DFT results

Formula; Symmetry; System; Method; Remark; Result
aqueous [Cu(C₂O₄)(H₂O)₄] complex; -; "octahedral, doublet, ligand bound by 2 carboxyl O; ligand, in any protonation state: oxalate"; B3LYP-D4/C-PCM with 12 explicit outer waters; -; "mean bond length from Cu to the ligand's carboxyl O 1.994 Å; mean bond length from Cu to water 2.210 Å; number of hydrogen bonds donated to the outer waters 7; number of hydrogen bonds accepted from the outer waters 5"
α-quartz SiO₂; -; (Hᵢ + Hᵢ) complex, total magnetic moment 1 μB for q = -1 and 0 μB for q = -2; DD-r2SCAN; "one charge is never the lowest (negative U); the pair isn't bound at some charges"; "transition level above valence band (-1/-2) 7.67 eV; transition level below conduction band (-1/-2) 2.91 eV"
the aqueous cleavage of the Si-N bond of Si(NH2)3-NHSi(CH3)3 (a cluster model of SiCN) by HF with H3O⁺; -; 3 further explicit waters, etchant at 1 mol/L, its parts already together, associative path; r2SCAN-D4/SMD//B3LYP-D4; "this method missed its lab check; the change with temperature is unreliable; probably overstates the barrier, as another protonated group would leave first; ωB97M-V's Si-N barriers are far below those from measured etch rates"; log10 of the Eyring rate per bond in s⁻¹ (80 °C, 1 mol/L of preassociated etchant) 5.1
beta-Si₃N₄; P6₃/m; (Ge_Si + V_Si) complex, charge -1, spin 1/2, about C1 symmetry, nucleus: N with 2 Si at 1.63 Å, 3.17 Å from the atom with the most spin; DD-PBE0 on HSE06 geometries; -; "isotropic ¹⁴N hyperfine coupling a 6.27 MHz; axial ¹⁴N hyperfine coupling b (A∥ = a + 2b) 1.36 MHz; quadrupole coupling eQVzz/h of ¹⁴N 0.89 MHz; net spin on the atom (in its Voronoi cell) 0.026 electrons"
Si–Si bond cleavage in Si(SiH₃)₂(OH)-SiH₃ (a cluster model of silicon) via acid hydrolysis with aqueous H₃O⁺; -; with 3 extra water molecules treated explicitly, 1 mol L⁻¹ etchant, direct pathway involving no adduct; DLPNO-CCSD(T)/CBS//B3LYP-D4 plus ωB97M-V/SMD solvation; "this method missed its lab check; probably too high, as the hydronium must stay beside the bond"; "Gibbs energy of the reactant complex relative to the separated reactants (25 °C) 29.2 kJ/mol; Gibbs energy of the transition state relative to the separated reactants (Si-O forms, Si-Si breaks and 3 H transfers, 25 °C) 176.0 kJ/mol; Gibbs energy of the product complex relative to the separated reactants (25 °C) -35.4 kJ/mol"
AlMe3 adsorbed on a free monolayer of MoS2, with one top S in 16 missing; -; molecular adsorption, coverage 0.72 nm⁻²; ωB97M-V//r2SCAN+rVV10; "not checked against measurements; counts from the monomer, though the vapour can be largely dimers"; adsorption energy (negative if bound) -0.72 eV
SiHF₃(ads) → SiF₃(ads) + H(ads) on hexagonal MoSi₂(10-11) (Si termination); -; -; optB88-vdW//rev-vdW-DF2; "the same calculation in rev-vdW-DF2 missed its lab check; the saddle is mainly another motion than the bond's breaking"; "activation barrier from the adsorbed reactant 0.49 eV; energy of the transition state relative to the gas-phase reactant 0.19 eV"
In-Ga-Zn oxide (amorphous, 1:1:4 metal atomic ratio); -; "Zn atom (bonded to 5 O; 3.75 Å from the defect) at an O vacancy holding two H (charge +2; as one H on metal and a hydroxyl; the missing O was bonded to 2 Ga and 1 Zn; nearest metals Ga at 1.8 Å, Zn at 1.9 Å, Ga at 2.0 Å, Ga at 3.2 Å and Ga at 3.4 Å)"; DFT (r2SCAN); "such values missed their lab check; a learned potential made the glass"; "quadrupole coupling C_Q of ⁶⁷Zn 15.6 MHz; field-gradient asymmetry η 0.41"
Σ67(337)[1-10] symmetric tilt grain boundary of fcc Al; -; -; DFT (r2SCAN); "a lower structure may exist; may depend on the cell's size"; radius of the largest interstitial hole, to the nearest nucleus 2.16 Å
amorphous InGaZnO4; -; "Zn atom (neighbours O at 1.88, 1.92, 2.06 and 2.08 Å; nearest metal Zn at 3.03 Å; 2.51 Å from the defect) at interstitial H (charge +1; as a hydroxyl; nearest metals Zn at 2.5 Å, Ga at 2.5 Å, In at 2.6 Å, In at 3.4 Å and In at 3.4 Å)"; LAK ΔSCF on r2SCAN geometries; "not checked against measurements; a learned potential made the glass; without the cell's charged background, about 0.2 eV higher per unit of positive charge"; core-level Zn 2p binding-energy shift (relative to its element's mean in the defect-free film) 0.02 eV
pristine p(2×2)-reconstructed Ge(100) with buckled dimers; -; "surface Ge atom (bonded to 3 Ge, and to Ge of the adsorbate; 0.4 Å below the adsorbate-free surface's top heavy atom) beside reacted GeH4 (split into GeH3 (on Ge) and H (on Ge)), 0.78 nm⁻² coverage"; r2SCAN+rVV10; other products may be lower; "shortest bond length Ge-Ge 2.45 Å; longest bond length Ge-Ge 2.50 Å; bond length Ge-Ge (to the adsorbate) 2.42 Å"
CH₂C(O)CHC(C)O* + O* → CHC(O)CHC(C)O* + OH* on Rh(211); -; -; rev-vdW-DF2; -; "C-H distance in the transition state (breaking bond) 1.48 Å; H-O distance in the transition state (forming bond) 1.18 Å; magnitude of the transition state's imaginary frequency (rigid slab) 1382 cm-1; net Bader charge on the adsorbate in the transition state -1.65 e; zero-point correction to the forward barrier -0.18 eV"
gas-phase reaction Al(CH3)ClI → AlClI + CH3; -; -; ωB97M-V//PBE0-D3(BJ); not checked against measurements; reaction enthalpy at 298 K 349.0 kJ/mol
ordered Hf₀.₅Zr₀.₅O₂; P-1; Mg_Zr center, ordered alloy; r2SCAN with HSE06 band edges + a polaron self-interaction correction; a charge may not be stable; "zero phonon line (electron capture at charge -1) 4.05 eV; relaxation energy (electron capture at charge -1) 1.22 eV; mean phonon energy (electron capture at charge -1) 51 meV; lower bound on the Huang Rhys factor (electron capture at charge -1) 23.8; classical barrier to nonradiative capture (electron capture at charge -1) 1.65 eV; emission width at 300 K (electron capture at charge -1) 0.68 eV"
AlNi; Pm-3m; slip by 1/2[1-11] on (110), compressed by 3% perpendicular to the plane, with the work term for that constant stress included; PBEsol on r2SCAN geometries; not checked against measurements; unstable stacking fault energy (also relaxed sideways) 915 mJ/m²
wurtzite GaN; -; (V_Ga + Hᵢ) complex, charge -2, Cs symmetry, atom: the defect's H, with 1 N as neighbours; DFT (r2SCAN); -; "on-site force constant (stiffest axis, with all other atoms held) 36.3 eV/Å²; on-site force constant (middle axis, with all other atoms held) 3.76 eV/Å²; on-site force constant (softest axis, with all other atoms held) 3.65 eV/Å²; harmonic zero-point energy with H less that with D 91 meV"
substitutional Ga at the Al site 2.1 Å below the Al/Co-terminated CoAl(110) surface; -; -; r2SCAN+rVV10 on rescaled rev-vdW-DF2 geometries; "the same calculation in rev-vdW-DF2 missed its lab check on pure metals; the slab may have a lower magnetic state; run without spin, though it may be magnetic"; "substitution energy (Ga taken from gaseous GaH3 minus 3/2 H2, Al returned to solid Al) -0.93 eV; segregation energy (from the like site 4.1 Å deep, negative if this site is favored) -0.05 eV"
[VO₂(H₂PO₄)(OH)]⁻ dissolved in water; -; "tetrahedral, singlet, ligand bound by 1 phosphoryl O, protonated at phosphoryl O ×2; ligand, in any protonation state: phosphate"; B3LYP-D4/C-PCM with no outer waters; -; "bond length from V to the ligand's phosphoryl O 1.882 Å; shortest bond length from V to oxo 1.618 Å; longest bond length from V to oxo 1.627 Å; bond length from V to hydroxide 1.804 Å"
baddeleyite (ZrO₂); -; (Hᵢ + Hᵢ) complex, charge +1, spin 1/2, about C1 symmetry, nucleus: Zr with 7 O at 2.13 to 2.25 Å and 1 H at 2.39 Å, with the most spin; r2SCAN on HSE06 geometries; "not checked against measurements; this charge is never the stable one"; quadrupole coupling eQVzz/h of ⁹¹Zr -13.2 MHz
beta-Ga2O3; C2/m; As on Ga's site, octahedral Ga site, charge +2, no free-carrier scattering, 1e20 defects/cm³, 300 K, relaxation-time approximation; HSE06 (partly with r2SCAN force constants) + T-matrix and Boltzmann transport; "the same calculation in r2SCAN missed its lab check on dopants that give free carriers; the defect's scattering is probably a little low"; "phonon frequency (below which 50% of the heat is carried) 2.2 THz; phonon mean free path (below which 50% of the heat is carried) 76 nm"
aqueous half-reaction [RuO2(OH)(H2O)2]⁺ + H2O + 2 H⁺ + 2 e⁻ ⇌ [Ru(OH)3(H2O)3]⁺; -; -; ωB97M-V/C-PCM//B3LYP-D4 with no outer waters; "the same calculation in ωB97M-V/SMD missed its lab check; a closed shell was kept, though an open one is lower"; standard reduction potential vs SHE 1.49 V
Mo((CH3)3CN)2(C2H4)Cl adsorbed on Mo(110); -; -; rev-vdW-DF2; some starts fell apart, so it may be short-lived; "net Bader charge on the adsorbate -1.96 e; work function change on adsorption (one adsorbate per 1.75 nm²) -1.05 eV; highest harmonic wavenumber of the adsorbate 3037 cm-1"
amorphous MoO3 with 4.1 OH per nm² (a model of molybdenum's native oxide); -; "reaction Mo(NMe2)4 → Mo(NMe2)3* + NMe2* (with one of the surface's O pulled off it and onto the Mo; Mo(NMe2)4 = tetrakis(dimethylamido)molybdenum), 1.46 nm² cell"; r2SCAN+rVV10; "not checked against measurements; one patch of a glass that a learned potential made"; reaction energy (from the separated reactants to the adsorbed products) -3.89 eV
h-BN-like AlN with 16.7% Sc substitution on the cation sublattice, layers constrained to be planar; -; film constrained in plane to the (0001) net of the wurtzite phase, equibiaxial strain 0%, alloy modeled by one Al₄₀Sc₈N₄₈ SQS; r2SCAN+rVV10; -; "mean Bader charge of Al 2.52 e; mean Bader charge of Sc 1.85 e; mean Bader charge of N -2.41 e"
pristine Ru(0001) compared to a-Ta₂O₅ with a surface OH density of 4.7 per nm²; -; "initial uptake of tricarbonyl(trimethylenemethane)ruthenium after the inhibitor (dimethylamino)trimethylsilane (100 Pa; a layer with a one-molecule gap in each cell wherever it stays), precursor partial pressure 10 Pa"; transition-state theory on r2SCAN+rVV10 (no better than guessing on published processes); "this method missed its lab check on sticking probabilities; first steps on ideal surfaces, not a film's selectivity; one patch of a glass that a learned potential made; the limits are for a further step that takes 1 s or no time; the slab has a lower form; this approach missed its lab check on selectivity; uptake on Ru(0001) may be too high"; "lower limit of log10 of the uptake rate on Ru(0001) over that on Ta2O5 (150 °C) 20.7; upper limit of log10 of the uptake rate on Ru(0001) over that on Ta2O5 (150 °C) 25.0"
1H-MoTe₂ monolayer, free-standing, with one top-side Te point vacancy and one Fe atom; -; transition state for permeation through the layer; r2SCAN+rVV10; -; deformation energy of the sheet 0.97 eV
gas-phase oxidative addition of CH₃CH₂I to Ru(CO)₄ to form Ru(C₂H₅)I(CO)₄; -; -; ωB97X-D3(BJ); -; "activation entropy at 298 K and 1 bar (from separated reactants, singlet path) -177.5 J/(mol K); zero-point contribution to the activation enthalpy (from separated reactants, singlet path) 0.7 kJ/mol"
bare TiN(100) slab; -; "reaction [C5H4N]* + Ru(chd)(CO)3 → [C5H4N]Ru(chd)(CO)2* + CO (Ru(chd)(CO)3 = tricarbonyl(1,3-cyclohexadiene)ruthenium) at a full inhibitor layer of pyridine (bound by pyridine → C5H4N* + ½ H2; 4.5 per nm²), less one molecule per cell,, 1.78 nm² surface unit cell"; optB88-vdW//r2SCAN+rVV10; "not checked against measurements; a spectator ligand has slipped on or left its metal; other bonds change too"; "reaction energy (from the separated reactants to the adsorbed products) 0.53 eV; reaction energy (from the separated reactants to the separated products) 0.74 eV"
oxygen at the coincidence-lattice interface between Ru(0001) and the Ta-terminated (0001) face of WC-type TaN; -; areal solute density 1/1.01 nm⁻², commensurate 16:13 surface cells, θ = 13.9°, ε(TaN) = 2.2%, 2.2%; DFT (r2SCAN); "not checked against measurements; an idealized interface, with no sites tried inside the TaN"; segregation energy from an interstitial site in bulk Ru (negative if bound) (most stable site) -3.89 eV
clean InN(11-20) surface; -; reaction Zn (adatom) + In (top layer) → Zn (top layer) + In (adatom) (an adatom's exchange into the top layer), surface cell area 1.40 nm²; transition-state theory on RPBE//r2SCAN+rVV10; not checked against measurements; "log10 of the rate constant of crossing the barrier in s⁻¹ (400 °C) 3.5; log10 of the rate constant of crossing the barrier in s⁻¹ (550 °C) 5.2; log10 of the rate constant of crossing the barrier in s⁻¹ (700 °C) 6.4"
dissociation Al(C₂H₅)(acac)* → Al(C₂H₅)* + acac* on the Al/Ir-terminated IrAl(110) surface; -; acac: acetylacetonate; RPBE//rev-vdW-DF2; "the saddle has no imaginary mode on a rigid slab; the surface itself rearranges; a much lower path may exist"; activation barrier from the adsorbed reactant 1.28 eV
one N atom replacing one O atom in amorphous In-Ga-Zn oxide (In:Ga:Zn atomic ratio 2:1:2); -; 4-fold O site, pre-defect distances 2.03/2.08 Å to Zn and 2.11/2.25 Å to In; HISS; "a learned potential made the glass; not checked against measurements, and a related check on crystals missed; one site in one model"; "reaction energy of filling the O vacancy (negative if favourable) (from ½N2, charge 0 when empty and -1 when filled, Fermi level at the conduction band minimum) 0.19 eV; reaction energy of filling the O vacancy (negative if favourable) (from ½N2, charge +2 when empty and -1 when filled, Fermi level at the conduction band minimum) 0.56 eV"